Y$_{3}$Sc$_{2}$InN$_{6}$ [P2/m] by GGA-PBE → electron effective mass 0.26 m_e
Ag$_{2}$InScO$_{4}$ [P-3m1] by GGA-PBE → electron effective mass 0.38 m_e